DFT results

[PBEsol] LaPt5 in P6/mmm, Ba on the La site, 1 in 6: substitution energy = 1.67 eV
[PET-OMat-S (machine-learned potential)] Na3BiO4 in P2/c, Hg on the Na site (site 3 of 3), 1 in 12: substitution energy = 2.67 eV
[PBE] Al4PAsSb2 in R3m, neutral Al monovacancy (next to 1 As and 3 Sb), 32-atom cell, from the pure elements: formation energy = 2.09 eV
[rVV10] InGaS2 in P63mc (remark: without LO-TO splitting): highest zone-center phonon frequency = 308 cm-1
[HSEsol] Sr3ZrTiRuO9 in P3m1: largest spin moment on one atom = 1.143 μB
[SCAN] Ga2AlP3(100) surface in Imm2, 3.9 Å film: ionization energy = 6.01 eV
[WC] LiBC5 in Amm2, neutral C monovacancy (site 1 of 3), 28-atom cell, from the pure elements (remark: doubtful: it includes the strain energy of another functional's geometry): formation energy = 6.78 eV
[vdW-DF2] CaTi2S4 in P2/m: density of states within about 0.4 eV of the Fermi level = 0.732 states/eV per atom